DFT results

optB86b-vdW gives Cu5BeTe8Cl8 [Ibam] (remark: the magnetic order is undecided) a magnetic moment per atom of 0.04 Bohr magnetons per atom. r2SCAN+rVV10 predicts that ZrZnBi2 [I4/mmm] has a density of 9.43 g/cm3, a ΔE vs. competing phases of 123 meV atom⁻¹, an atomisation energy per atom of 3.38 eV per atom and an electronic density of states at the Fermi level N(E_F) of 0.43 per eV per atom.